Calculated properties

r2SCAN+rVV10 predicts that yttrium bismuth selenide (Y4BiSe3) (Cmmm, #65) has a barycentre of the filled part of the Se 4p band referenced to the Fermi energy of -5.19 eV. r2SCAN+rVV10 gives La6GeAs3S2 (C2/m, #12) a barycentre of the filled part of the Ge 4p band referenced to the Fermi energy of -1.10 eV, a number of electrons in occupied 4s states per As atom of 1.5, a barycentre of the filled part of the As 4s band referenced to the Fermi energy of -10.26 eV, a number of electrons in occupied 4p states per As atom of 3.8, a barycentre of the filled part of the As 4p band referenced to the Fermi energy of -2.31 eV and a number of electrons in occupied 3p states per S atom of 4.6. r2SCAN+rVV10 gives Y2GaBi intermetallic (Cmcm, #63) a barycentre of the filled part of the Bi 6s band referenced to the Fermi energy of -10.98 eV, a number of electrons in occupied 6p states per Bi atom of 3.8 and a barycentre of the filled part of the Bi 6p band referenced to the Fermi energy of -2.43 eV. r2SCAN+rVV10 predicts that barium ytterbium cadmium phosphide (BaYbCdP2) (Cmc2_1, #36) has a barycentre of the filled part of the Cd 4d band referenced to the Fermi energy of -9.67 eV, a number of electrons in occupied 3p states per P atom of 4.4 and a barycentre of the filled part of the P 3p band referenced to the Fermi energy of -2.92 eV. r2SCAN+rVV10 gives La4Bi2SbAs (P2/m) a barycentre of the filled part of the As 4s band referenced to the Fermi energy of -9.85 eV, a number of electrons in occupied 4p states per As atom of 3.9 and a barycentre of the filled part of the As 4p band referenced to the Fermi energy of -1.91 eV. r2SCAN+rVV10 gives potassium sodium cerium sulfide (K4NaCe3S8) (R-3m, #166) a barycentre of the filled part of the S 3p band referenced to the Fermi energy of -2.22 eV. r2SCAN+rVV10 predicts that Sr3CaLa2Te6 (C2/m) has a barycentre of the filled part of the Te 5p band referenced to the Fermi energy of -3.72 eV. r2SCAN+rVV10 gives La8PSe4S3 (R-3m, #166) a barycentre of the filled part of the Se 4p band referenced to the Fermi energy of -4.23 eV, a number of electrons in occupied 3p states per S atom of 4.5 and a barycentre of the filled part of the S 3p band referenced to the Fermi energy of -4.71 eV.